Computed values

Crystal & Space group & Theory & Nearest neighbours (B–O) [Å] & Nearest neighbours (Li–O) [Å] & Nearest neighbours (Co–O) [Å] \\
\hline
LiCoBO3 & P-1 & r2SCAN+U & 1.37 & 1.90 & 1.97 \\